wurtzite GeC, started as wurtzite
functional: PBEsol+D3(BJ)
relative energy vs. the P3m1 polymorph: 2.38 meV per atom

ordered CuAl0.5Ga0.5O2 (space group P-3m1)
functional: MACE-MPA-0 (machine-learned potential)
formation energy per atom: -1.83 eV per atom

SnAsGe2 (space group Pmm2)
functional: MACE-MPA-0 (machine-learned potential)
formation energy per atom: 0.17 eV per atom

ordered Zr0.25Ti0.75O2 (space group Cmmm)
functional: GFN1-xTB (tight binding)
remark: without LO-TO splitting
highest optical phonon frequency at Γ: 685 cm⁻¹